{"compound": "Ti2Ag", "space_group": "I4/mmm", "system": "+1% uniaxial strain along [100]", "method": "r²SCAN", "lowest Γ-point phonon frequency excluding acoustic modes (imaginary reported as negative) [cm^-1]": 131.1}
{"compound": "trigonal ordered InSe0.5S0.5", "space_group": "P3m1", "method": "rVV10", "lowest Γ-point phonon frequency excluding acoustic modes (imaginary reported as negative) [cm^-1]": 20.65}